First-principles data

formula  system  method  remark  result
the gas-phase ligand exchange PtF6 + GeH4 → PtHF5 + GeH3F  -  CCSD(T)//ωB97X-D3(BJ)  not checked against measurements; a large T1 diagnostic; a species has a lower, rearranged form; strong spin-orbit coupling is left out  enthalpy change from reactants to products at 298 K -140.3 kJ mol⁻¹
bare β-Ga2O3(010)  surface Ga atom (bonded to 3 O, and to Cl of the adsorbate; 0.1 Å below the adsorbate-free surface's top heavy atom; Ga-O 1.80 to 1.88 Å, Ga-adsorbate Cl 2.27 Å) beside reacted SiHCl3 (split into Cl2HSi (on Ga and O) and Cl (on Ga)), coverage 0.73 per nm²  PBEsol ΔSCF on r2SCAN+rVV10 geometries  its lab check passed, but had no case like this; the surface is metastable, as it has a lower form; its calibration, in a metal, may not carry over; other products may be lower  E_B(Ga 2p3/2) (adsorbate-free surface E_vac = 0, calibrated to one experimental line) 1123.86 eV
regular Si-N bond in the near-interface region between nitrided SiO2 and the polar faces of 4H-SiC  0.3 Å into the amorphous SiO2 from interface 1, the Si face, (0001), of 4H-SiC against nitrided SiO2, total charge 0, reaction: among the atoms of Si-N + HCl, a step that breaks Si-C and Cl-H and forms Si-Cl, Si-C and N-H  r2SCAN+rVV10  one path at one site in one model; a more direct path may be much lower; more than one step, with one saddle converged; not checked against measurements  backward barrier 1.92 eV
a-Ga-Zn-O (cation ratio Ga:Zn = 1:5)  Zn atom (neighbours O at 1.91, 1.95 and 1.99 Å; H at 1.78 Å; nearest metal Zn at 2.88 Å; 1.78 Å from the defect) at an O vacancy holding one H (charge +1; as H on metal; the missing O was bonded to 4 Zn; nearest metals Zn at 1.6 Å, Zn at 2.0 Å, Zn at 2.1 Å, Zn at 2.9 Å and Zn at 3.5 Å)  LAK ΔSCF on r2SCAN geometries  not checked against measurements; a learned potential made the glass; without the cell's charged background, about 0.2 eV higher per unit of positive charge  ΔBE(Zn 2p) relative to the Zn mean in the defect-free film 0.18 eV
amorphous InGaZnO4 (cooled at 3 K/ps)  In atom (neighbours O at 2.14, 2.18, 2.19, 2.41 and 2.43 Å; H at 1.78 Å; nearest metal Ga at 3.20 Å; 1.78 Å from the defect) at an O vacancy holding one H (charge -1; as H on metal; the missing O was bonded to 1 In, 1 Ga and 1 Zn; nearest metals Zn at 1.7 Å, In at 2.0 Å, Ga at 2.6 Å, Ga at 3.4 Å and Ga at 3.6 Å)  r2SCAN ΔSCF  not checked against measurements; a learned potential made the glass; metals trap two of the electrons, and in HSE06 such forms are almost never as stable as charge +1; without the cell's charged background, about 0.2 eV higher per unit of positive charge  ΔBE(In 3d) relative to the In mean in the defect-free film 0.23 eV
amorphous In-Ga-Zn oxide (In:Ga:Zn = 5:1:6)  In atom (neighbours O at 2.04, 2.08, 2.12, 2.25 and 2.25 Å; nearest metal Zn at 3.03 Å; 4.82 Å from the defect) at an O vacancy holding one H (charge 0; as H on metal; the missing O was bonded to 2 In and 2 Zn; nearest metals In at 1.6 Å, In at 2.1 Å, Zn at 2.3 Å, Zn at 3.1 Å and Zn at 3.5 Å)  r2SCAN meta-GGA  not checked against measurements; a learned potential made the glass; it may ionize in a larger cell; this method's Ga and In couplings were 30 to 70% too small in two measured radicals; the isotropic part lacks core polarization; this form is never the stable one in HSE06  ¹¹⁵In isotropic hyperfine coupling constant 83.0 MHz; ¹¹⁵In hyperfine coupling tensor principal component (smallest in magnitude) 81.1 MHz; middle eigenvalue of the In-115 hyperfine matrix (ordered by magnitude) 81.1 MHz; A_max(¹¹⁵In) (hyperfine principal value of largest magnitude) 86.9 MHz
tetragonal P42/nmc phase of Hf0.5Zr0.5O2 with La (6.25% of cation sites) and Gd (6.25% of cation sites), charge-balanced by vacancies on 3.12% of the O sublattice  zero pressure, one Hf14Zr14La2Gd2O62 SQS  HSE06 on r2SCAN+rVV10 geometries  the same calculation in r2SCAN+rVV10 missed its lab check  relative energy (polar Pca2_1 phase = 0) -13.7 meV per formula unit
bare (100)-oriented silicon surface with asymmetric dimers in a primitive (2×2) pattern  surface Si atom (bonded to 3 Si, and to Cl and W of the adsorbate; 0.6 Å below the adsorbate-free surface's top heavy atom; one of 2 alike) beside reacted WCl5 (split into Cl3W (on Si) and 2 × Cl (on Si)), at a coverage of 0.85/nm²  r2SCAN on r2SCAN+rVV10 geometries  other products may be lower  initial-state Bader charge of Si (no core hole) 0.14 e; Bader atomic charge q(Si) in the core-hole final state, hole charge counted -0.71 e; initial-state Si 2p3/2 CLS range over like atoms (max − min) 0.08 eV